crystal	system	functional	remark	ΔE^f (q = 0, hydrostatic, ΔV/V_0 = -1.5%) [meV]	ΔE^f (q = 0, hydrostatic, ΔV/V_0 = +1.5%) [meV]	ΔE_form (-2% biaxial strain, (001) plane, q = 0) [meV]	ΔE_form (+2% biaxial strain, (001) plane, q = 0) [meV]	ΔE_f (q = 0) at -1% strain under uniaxial stress along [100] [meV]	ΔE_f (q = 0) at +1% strain under uniaxial stress along [100] [meV]
monoclinic zirconia	C_{O}-Y_{Zr} associate, energetically preferred configuration in each charge state	HSE	the supercell may bias an open shell's anisotropy; not checked against measurements	177	-163	461	-474	104	-109